First-principles data

CoGeS4 in P-1
functional: r2SCAN+rVV10
mean atomic volume: 21.0 A^3/atom

CuTaF8 in P21212
functional: r2SCAN+rVV10
mean atomic volume: 11.8 A^3/atom